crystal  symmetry  functional  mean atomic volume [A^3/atom]
monoclinic TmB₁₈C₃  C2/c, #15  DFT (r2SCAN)  7.5
monoclinic FeScAlCrTe₆  Cm, #8  r2SCAN+rVV10  30.2
Mn2FeF6  P42/mnm  DFT (r2SCAN)  12.7
Ga5RuO4  P-1  DFT (r2SCAN)  12.4
tetragonal Sc₄Se₅  I4/m, #87  r2SCAN+rVV10  21.9
rhombohedral Sc₂Si₂N₄Se  R3̄, #148  r2SCAN+rVV10  13.5
orthorhombic TaW₂N₅  Pca2₁, #29  DFT (r2SCAN)  11.7
orthorhombic Pd₈InBi₂  Immm, #71  DFT (r2SCAN)  17.7